Simulation summary

alpha-Al2O3 (R-3c), Ca on Al's site next to Hf on Al's site, charge +1, spin 1/2, about C1 symmetry, nucleus: Al with 6 O at 1.80 to 2.01 Å, 1.97 Å from the atom with the most spin / HSE06 hybrid DFT (remark: the isotropic part lacks core polarization) / principal ²⁷Al hyperfine value (smallest in size) -14.6 MHz / principal ²⁷Al hyperfine value (middle in size) -15.8 MHz / principal ²⁷Al hyperfine value (largest in size) -16.9 MHz
wurtzite AlN (P63mc), Li on Al's site next to a vacancy of N, charge +2, spin 1/2, about Cs symmetry, nucleus: Al with 4 N at 1.89 to 1.90 Å, 2.87 Å from the atom with the most spin / HSE06 hybrid DFT (remark: the isotropic part lacks core polarization) / principal ²⁷Al hyperfine value (smallest in size) 7.68 MHz / principal ²⁷Al hyperfine value (middle in size) 7.68 MHz / principal ²⁷Al hyperfine value (largest in size) 8.97 MHz